Calculated properties

At the r²SCAN+U level, FeO2Pb (Imma) shows a largest altermagnetic splitting between spin-up and spin-down bands of 0.47 eV, an average altermagnetic spin splitting of 0.057 eV and an energy gain of the most stable altermagnetic configuration over the lowest non-altermagnetic one of 2.3 meV per magnetic atom.

According to r²SCAN+U, PbMn2OF4 (Imm2) has a largest altermagnetic splitting between spin-up and spin-down bands of 0.17 eV, an average altermagnetic spin splitting of 0.032 eV and an energy gain of the most stable altermagnetic configuration over the lowest non-altermagnetic one of 0.9 meV per magnetic atom.

According to r²SCAN+U, Cr2O5P (C2/c) has a largest altermagnetic splitting between spin-up and spin-down bands of 0.10 eV, an average altermagnetic spin splitting of 0.034 eV and an energy gain of the most stable altermagnetic configuration over the lowest non-altermagnetic one of 4.4 meV per magnetic atom.

At the r²SCAN+U level, AgCsF6Fe (C2/c) shows a largest altermagnetic splitting between spin-up and spin-down bands of 0.19 eV, an average altermagnetic spin splitting of 0.050 eV and an energy gain of the most stable altermagnetic configuration over the lowest non-altermagnetic one of 44.0 meV per magnetic atom.

At the r²SCAN+U level, AsCoFeO5 (C2/c) shows a largest altermagnetic splitting between spin-up and spin-down bands of 0.49 eV, an average altermagnetic spin splitting of 0.073 eV and an energy gain of the most stable altermagnetic configuration over the lowest non-altermagnetic one of 16.6 meV per magnetic atom.

According to r²SCAN+rVV10, Br6K2Tc (P21/c) has a largest altermagnetic splitting between spin-up and spin-down bands of 0.06 eV, an average altermagnetic spin splitting of 0.009 eV and an energy gain of the most stable altermagnetic configuration over the lowest non-altermagnetic one of 0.5 meV per magnetic atom.

At the r²SCAN+U level, Co2SiO4 (I-42d) shows a largest altermagnetic splitting between spin-up and spin-down bands of 0.16 eV, an average altermagnetic spin splitting of 0.031 eV and an energy gain of the most stable altermagnetic configuration over the lowest non-altermagnetic one of 4.9 meV per magnetic atom.

At the r²SCAN+U level, BiCoO4 (I41md) shows a largest altermagnetic splitting between spin-up and spin-down bands of 0.40 eV, an average altermagnetic spin splitting of 0.069 eV and an energy gain of the most stable altermagnetic configuration over the lowest non-altermagnetic one of 24.3 meV per magnetic atom.

At the r²SCAN level, LiOsO2F2 (P21212) shows a largest altermagnetic splitting between spin-up and spin-down bands of 0.60 eV, an average altermagnetic spin splitting of 0.136 eV and an energy gain of the most stable altermagnetic configuration over the lowest non-altermagnetic one of 0.0 meV per magnetic atom.

According to r²SCAN+U, LiFeCl4 (Fdd2) has a largest altermagnetic splitting between spin-up and spin-down bands of 0.18 eV, an average altermagnetic spin splitting of 0.033 eV and an energy gain of the most stable altermagnetic configuration over the lowest non-altermagnetic one of 4.1 meV per magnetic atom.

At the r²SCAN+U level, F6OV4 (P4/mmm) shows a largest altermagnetic splitting between spin-up and spin-down bands of 0.70 eV, an average altermagnetic spin splitting of 0.273 eV and an energy gain of the most stable altermagnetic configuration over the lowest non-altermagnetic one of 3.3 meV per magnetic atom.

At the r²SCAN+U level, F4FeLi (Pnc2) shows a largest altermagnetic splitting between spin-up and spin-down bands of 0.22 eV, an average altermagnetic spin splitting of 0.033 eV and an energy gain of the most stable altermagnetic configuration over the lowest non-altermagnetic one of 0.4 meV per magnetic atom.

According to r²SCAN, FFeH2O2 (Cc) has a largest altermagnetic splitting between spin-up and spin-down bands of 0.13 eV, an average altermagnetic spin splitting of 0.034 eV and an energy gain of the most stable altermagnetic configuration over the lowest non-altermagnetic one of 70.1 meV per magnetic atom.

According to r²SCAN+U, FeF4 (iron tetrafluoride) (Fdd2) has a largest altermagnetic splitting between spin-up and spin-down bands of 0.33 eV, an average altermagnetic spin splitting of 0.045 eV and an energy gain of the most stable altermagnetic configuration over the lowest non-altermagnetic one of 4.1 meV per magnetic atom.

At the r²SCAN level, chalcopyrite manganese silicon phosphide shows a largest altermagnetic splitting between spin-up and spin-down bands of 0.26 eV, an average altermagnetic spin splitting of 0.042 eV and an energy gain of the most stable altermagnetic configuration over the lowest non-altermagnetic one of 35.3 meV per magnetic atom.

At the r²SCAN+U+rVV10 level, I4MnNa2 (Pbam) shows a largest altermagnetic splitting between spin-up and spin-down bands of 0.14 eV, an average altermagnetic spin splitting of 0.016 eV and an energy gain of the most stable altermagnetic configuration over the lowest non-altermagnetic one of -0.2 meV per magnetic atom.

At the r²SCAN+U level, BaFe2O4 (barium monoferrite) (P6322) shows a largest altermagnetic splitting between spin-up and spin-down bands of 0.05 eV and an energy gain of the most stable altermagnetic configuration over the lowest non-altermagnetic one of 73.2 meV per magnetic atom.

According to r²SCAN, CrO3Tl (Pnma) has a largest altermagnetic splitting between spin-up and spin-down bands of 0.09 eV, an average altermagnetic spin splitting of 0.017 eV and an energy gain of the most stable altermagnetic configuration over the lowest non-altermagnetic one of 4.7 meV per magnetic atom.

According to r²SCAN, NaO6PrTc2 (R32) has a largest altermagnetic splitting between spin-up and spin-down bands of 0.11 eV, an average altermagnetic spin splitting of 0.024 eV and an energy gain of the most stable altermagnetic configuration over the lowest non-altermagnetic one of 78.3 meV per magnetic atom.

At the r²SCAN level, Cu2MgMnP2 (Pmn21) shows a largest altermagnetic splitting between spin-up and spin-down bands of 0.26 eV, an average altermagnetic spin splitting of 0.064 eV and an energy gain of the most stable altermagnetic configuration over the lowest non-altermagnetic one of 2.6 meV per magnetic atom.

At the r²SCAN level, FeIS (I212121) shows a largest altermagnetic splitting between spin-up and spin-down bands of 0.79 eV, an average altermagnetic spin splitting of 0.124 eV and an energy gain of the most stable altermagnetic configuration over the lowest non-altermagnetic one of 33.0 meV per magnetic atom.

At the r²SCAN level, F3N2Os (C2/c) shows a largest altermagnetic splitting between spin-up and spin-down bands of 0.36 eV, an average altermagnetic spin splitting of 0.188 eV and an energy gain of the most stable altermagnetic configuration over the lowest non-altermagnetic one of 0.1 meV per magnetic atom.

According to r²SCAN+U, rutile-type manganese difluoride has a largest altermagnetic splitting between spin-up and spin-down bands of 0.24 eV, an average altermagnetic spin splitting of 0.058 eV and an energy gain of the most stable altermagnetic configuration over the lowest non-altermagnetic one of 5.2 meV per magnetic atom.

According to r²SCAN, Ba2Ni3O5 (I-4m2) has a largest altermagnetic splitting between spin-up and spin-down bands of 0.29 eV, an average altermagnetic spin splitting of 0.045 eV and an energy gain of the most stable altermagnetic configuration over the lowest non-altermagnetic one of 70.3 meV per magnetic atom.